Calculated properties

## titanium tantalum nitride (Ti3Ta2N4) (space group P-3m1, No. 164)
r²SCAN results
volume: 10.8 Å³/atom

## CrAlScFeTe6 (space group P2_1, No. 4)
r2SCAN+rVV10 results
largest atomic moment: 3.39 μB
magnetisation: 0.00 T
lead of parallel spins over the best other order: -160 meV per magnetic atom